[r2SCAN+rVV10] antiperovskite La₃InO(110) surface: work function = 2.8 eV